First-principles data

PET-OMat-S (machine-learned potential) predicts that Co4Ni2AlIn5 (space group I4/mmm) has a G$_{Hill}$ of 39.50 GPa, a polycrystalline Young's modulus (Hill) of 107.2 GPa, a maximum zone-centre vibrational frequency of the computational cell of 259.5 1/cm, a Hill-averaged Poisson ratio of 0.356, a longitudinal acoustic velocity (polycrystalline average) of 4.457 km/s and a transverse wave speed c$_T$ in a polycrystalline solid of 2.105 km/s.

PET-OMAD-S (machine-learned potential) gives hexagonal Ca$_3$AgAl$_3$Sn$_2$ (space group #189) a G$_{Hill}$ of 35.27 GPa, a polycrystalline Young's modulus (Hill) of 86.71 GPa, an elastic stiffness constant C$_{11}$ of 91.66 GPa, an elastic stiffness constant C$_{12}$ of 33.25 GPa, an elastic stiffness constant C$_{13}$ of 33.26 GPa and an elastic stiffness constant C$_{33}$ of 97.64 GPa.

SevenNet-l3i5 (machine-learned potential) gives hexagonal Ta$_4$SiC$_2$Sb (space group #187) a G$_{Hill}$ of 58.23 GPa, a polycrystalline Young's modulus (Hill) of 157.5 GPa, an elastic stiffness constant C$_{11}$ of 245.8 GPa, an elastic stiffness constant C$_{12}$ of 124.2 GPa, an elastic stiffness constant C$_{13}$ of 151.8 GPa and an elastic stiffness constant C$_{33}$ of 260.2 GPa.

PET-OMAD-S (machine-learned potential) gives orthorhombic In$_4$NP$_2$As (space group #25) a G$_{Hill}$ of 30.91 GPa, a polycrystalline Young's modulus (Hill) of 81.26 GPa, a Hill-averaged Poisson ratio of 0.315, a theoretical Vickers hardness (H$_v$, empirical model) of 4.667 GPa, a longitudinal acoustic velocity (polycrystalline average) of 4.573 km/s and a transverse wave speed c$_T$ in a polycrystalline solid of 2.379 km/s.

PET-MAD-S 1.6 (machine-learned potential) predicts that rhombohedral AgNaSn$_2$Cl$_6$ (space group #146) has a G$_{Hill}$ of 2.83 GPa, a polycrystalline Young's modulus (Hill) of 7.74 GPa, an elastic stiffness constant C$_{11}$ of 18.59 GPa, an elastic stiffness constant C$_{12}$ of 13.58 GPa, an elastic stiffness constant C$_{13}$ of 5.04 GPa and an elastic stiffness constant C$_{33}$ of 10.71 GPa.

PET-OMAD-S (machine-learned potential) gives RuIr3Ga4 (space group Im-3m) a G$_{Hill}$ of 89.53 GPa, a polycrystalline Young's modulus (Hill) of 236.3 GPa, a maximum zone-centre vibrational frequency of the computational cell of 241.2 1/cm, a ΔH$_{mix}$ relative to IrGa (Pm-3m) and RuGa (Pm-3m) of -46.61 meV atom⁻¹, a Hill-averaged Poisson ratio of 0.319 and a longitudinal acoustic velocity (polycrystalline average) of 4.809 km/s.

SevenNet-l3i5 (machine-learned potential) gives trigonal LaScCN$_2$O$_2$ (space group #156) a G$_{Hill}$ of 17.33 GPa, a polycrystalline Young's modulus (Hill) of 49.51 GPa, an elastic stiffness constant C$_{11}$ of 127.8 GPa, an elastic stiffness constant C$_{12}$ of 104.2 GPa, an elastic stiffness constant C$_{13}$ of 94.51 GPa and an elastic stiffness constant C$_{33}$ of 215.6 GPa.

rVV10 predicts that triclinic HgI$_2$Cl (space group #1) has a G$_{Hill}$ of 4.51 GPa, a polycrystalline Young's modulus (Hill) of 12.13 GPa and a Hill-averaged Poisson ratio of 0.346.

PBEsol gives trigonal RbNiSbF$_6$ (space group #143) a G$_{Hill}$ of 11.32 GPa, a polycrystalline Young's modulus (Hill) of 29.24 GPa, an elastic stiffness constant C$_{11}$ of 56.76 GPa, an elastic stiffness constant C$_{12}$ of 34.30 GPa, an elastic stiffness constant C$_{13}$ of 12.70 GPa and an elastic stiffness constant C$_{33}$ of 19.83 GPa.

PET-OMat-S (machine-learned potential) predicts that WV3Si3Ge (space group Pm) has a G$_{Hill}$ of 71.19 GPa, a polycrystalline Young's modulus (Hill) of 187.0 GPa, a Hill-averaged Poisson ratio of 0.314, a longitudinal acoustic velocity (polycrystalline average) of 5.975 km/s, a transverse wave speed c$_T$ in a polycrystalline solid of 3.114 km/s and an elastic Debye temperature θ$_D$ of 430.9 K.

PET-OMat-S (machine-learned potential) predicts that trigonal BaHfV$_2$O$_8$ (space group #164) has a G$_{Hill}$ of 28.17 GPa, a polycrystalline Young's modulus (Hill) of 73.57 GPa, an elastic stiffness constant C$_{11}$ of 124.5 GPa, an elastic stiffness constant C$_{12}$ of 62.42 GPa, an elastic stiffness constant C$_{13}$ of 33.64 GPa and an elastic stiffness constant C$_{33}$ of 82.68 GPa.

PBEsol predicts that tetragonal cadmium cyanamide (space group #122) has a G$_{Hill}$ of 11.88 GPa, a polycrystalline Young's modulus (Hill) of 33.08 GPa, an elastic stiffness constant C$_{11}$ of 50.62 GPa, an elastic stiffness constant C$_{12}$ of 37.39 GPa and an elastic stiffness constant C$_{13}$ of 65.13 GPa.